HSE06+D3 gives IBr3 (No. 2) (at 1 GPa) a calculated smallest direct gap of 2.079 eV.
DFT-HSE06 predicts that B3N2P (No. 44) (+3.6% biaxial strain in the (100) plane, other dimensions held) has a calculated smallest direct gap of 1.299 eV.